First-principles data

Within HSE06, Sr5Bi2Te2S6 (P-3m1) is found to have a calculated minimum direct energy gap of 1.60 eV.
Within HSE06, monoclinic Na2FeO3 (C2) is found to have a calculated minimum direct energy gap of 2.19 eV and a density of 3.88 g/cc.
Within HSE06, K3CuC4 (P63/mmc) is found to have a calculated minimum direct energy gap of 3.98 eV.
monoclinic lutetium hafnate (C2/m) was studied in HSE06, where its calculated minimum direct energy gap equals 5.06 eV, its calculated SOC-corrected band gap equals 5.05 eV, its density equals 10.02 g/cc and its decomposition energy ΔE_d (compound minus competing phases) equals 69 meV per atom. When Lu2Hf2O7 (disordered fluorite, Fm-3m) is measured, the density is 9.4 g/cm³ (approximate value).